Simulation summary

Calculations on Sn substituting for Sb (next to 2 Se and 4 Te) in Sb4Se3Te3 in P-1 (1 in 12) with PBE+D3(BJ) yield a substitution energy of -0.25 eV. With PBE0+D3(BJ), we obtain for a sheet of HfZrS4 in P2/m (2 layers) a calculated Eg of 2.50 eV. With GGA-PBE, we obtain for Ta2AsP in Imm2 a D(E) averaged from about 0.2 eV below to about 0.2 eV above EF of 0.140 states/eV per atom, a Hill-averaged shear modulus GH of 106.5 GPa and a polycrystalline Young's modulus (Hill) of 269.4 GPa. Calculations on a nanosheet of VSe2 (vanadium(IV) selenide) in P-3m1, no. 164 (1-layer) with DFT-LDA (remark: not the ground state; doubtful) yield a magnetization M of 0.03 μ_B/atom. With EAM (force field), we obtain for Au2Cu in P-3m1, no. 164 an average volume per atom of 15.5 Å³/atom. With DFT-LDA, we obtain for a (111)-oriented bcc molybdenum surface (6.3 Å thin film) (remark: doubtful: it includes the strain energy of another functional's geometry) a γ_surf of 3.61 J/m². In the lab, Mo (bcc, Im-3m) shows a mean surface energy of 2.2 J/m². Calculations on a nanosheet of TiPt2S2Se4 in Cm, no. 8 (2 layers thick) with GGA-PBE (remark: doubtful) yield a valence band maximum below the vacuum level of 5.53 eV. Calculations on a nanosheet of BiSb3Se2Te4 with GGA-PBE yield a valence band maximum below the vacuum level of 5.20 eV. With GGA-PBEsol, we obtain for a (001)-oriented rock salt columbium carbide surface in Fm-3m, no. 225 (4.4 Å thin film) a D(E) averaged from about 0.2 eV below to about 0.2 eV above EF of 0.355 states/eV per atom. Calculations on a (100)-oriented beta-NaFeO2-type zinc germanium dinitride surface (5.5 Å thin film) with PBE+D3(BJ) yield an E_vac − E_CBM of 4.18 eV. With GGA-PBEsol, we obtain for a substitutional Ga impurity at the Pt site in CoPtSi2 in Pmn21, no. 31 (site fraction 1/8) a cell length a of 3.424 Å, a b lattice parameter of 5.285 Å, a c of 5.828 Å, an average distance from the dopant site to its 10 nearest neighbors of 2.571 Å and a change in average atomic volume of 0.055 %. Calculations on a substitutional Hg impurity at the Al site in In2AlGaAs3Sb in Pm, no. 6 (site fraction 1/4) with RPBE (remark: doubtful: it includes the strain energy of another functional's geometry) yield a substitution energy of 1.52 eV. With DFT-LDA, we obtain for the (11-20) surface of InGaPAs in R3m (4.0 Å film) a nearest-neighbor distance averaged over all atoms of 2.364 Å, an extent of the slab's atomic coordinates along the surface normal of 2.847 Å and a smallest interatomic separation of 2.269 Å. Calculations on Cu2AlInF8 in Immm with BLYP yield a magnetization M of 0.01 μ_B/atom. With r²SCAN, we obtain for a neutral Ge monovacancy in ordered TiSi0.5Ge0.5 in Pmmm, no. 47 (32-atom host supercell, chemical potentials taken from the elemental phases) (remark: doubtful: it includes the strain energy of another functional's geometry) a defect formation energy of 2.10 eV. Calculations on a (100)-oriented loellingite iron diarsenide surface (7.9 Å thin film) with r²SCAN yield a work function of 4.88 eV. Calculations on a (010) film of TaWSi4 (about 8 Å thick ({001} on the underlying tetragonal axes), with As for the outermost Si) with r²SCAN yield a work function of 4.83 eV. Calculations on neutral antisite Ge on the Si sublattice (site 5 of 5) in ordered Si0.5Ge0.5 in Imm2, no. 44 (periodic cell with 30 atoms) with GGA-PBEsol yield a calculated largest energy gap near the Fermi level of 0.269 eV and a calculated electronic gap between occupied and empty levels of 0.269 eV. As measured, Si0.5Ge0.5 (alloy, amorphous) has an optical gap of 1.43 eV (film, hydrogenated a-Si,Ge:H, about 50 at.% Ge, magnetron sputtered, Tauc plot). Calculations on CoCuGe2 in Pmn21, no. 31 with PET-OMat-S (machine-learned potential) yield a K0 of 121 GPa. Calculations on Ru (elemental ruthenium) in Fm-3m, no. 225 with GGA-PBEsol yield a D(E) averaged from about 0.4 eV below to about 0.4 eV above EF of 1.026 states/eV per atom. With GGA-PBEsol, we obtain for a neutral O vacancy (next to 4 Al) in Al4SnO8 in C2/m (39-atom cell) a mean outward relaxation of the nearest neighbours around the defect of -0.035 Å and a largest displacement of a host atom of 0.242 Å. With GGA-PBEsol, we obtain for AlCu in P4/mmm, no. 123 a cell length a of 2.823 Å, a c of 10.31 Å, a crystallographic density Dx of 5.487 g/cm^3, a nearest-neighbor distance averaged over all atoms of 2.559 Å and a smallest interatomic separation of 2.476 Å. Experiment gives AlCu (η, C2/m) a density of 5.31 g/cm³. With GGA-PBEsol, we obtain for the (001) surface of TaW2 in Fmmm (13.5 Å film) a γ_surf of 3.50 J/m². With GGA-PBEsol, we obtain for a substitutional Se impurity at the S site (3-fold site) in Mo6SnS8 in R-3, no. 148 (6.25% Se-doped) (remark: doubtful) a D(E) averaged from about 0.4 eV below to about 0.4 eV above EF of 0.471 states/eV per atom.